First-principles data

When Ba2PtCu6Ga (#166) is calculated with r²SCAN, the ε′(633 nm) is -6.1 and the optical dielectric constant (imaginary part, 633 nm) is 16.
When La8Ga2Bi (#12) is calculated with r²SCAN, the ε′(633 nm) is -7.9 and the optical dielectric constant (imaginary part, 633 nm) is 24.
We ran r²SCAN on Ca3Au4Sn2 (#12) and found that its ε′(633 nm) is -2.8 and its optical dielectric constant (imaginary part, 633 nm) is 16.
We ran r²SCAN on La2ScAu3Al4 (#115) and found that its ε′(633 nm) is -3.9 and its optical dielectric constant (imaginary part, 633 nm) is 17.
We ran r²SCAN on MnFeSb (F-43m) and found that its ε′(633 nm) is 5.3 and its optical dielectric constant (imaginary part, 633 nm) is 13.
When ordered NbAs0.5P0.5 (#44) is calculated with r²SCAN, the ε′(633 nm) is 10 and the optical dielectric constant (imaginary part, 633 nm) is 23.
When Ba2MgAu6Si (#166) is calculated with r²SCAN, the ε′(633 nm) is -5.7 and the optical dielectric constant (imaginary part, 633 nm) is 11.
When Pt12Zn3Ge (#123) is calculated with r²SCAN, the ε′(633 nm) is -1.1 and the optical dielectric constant (imaginary part, 633 nm) is 44.
When SrCu2Au4 (#139) is calculated with r²SCAN, the ε′(633 nm) is -12 and the optical dielectric constant (imaginary part, 633 nm) is 13.
We ran r²SCAN on La2Rh2Cu (#15) and found that its ε′(633 nm) is 2.9 and its optical dielectric constant (imaginary part, 633 nm) is 22.
When CoSi2 (#64) is calculated with r²SCAN, the ε′(633 nm) is 4.8 and the optical dielectric constant (imaginary part, 633 nm) is 10.
When CaHfNbIr2 (#119) is calculated with r²SCAN, the ε′(633 nm) is 2.1 and the optical dielectric constant (imaginary part, 633 nm) is 12.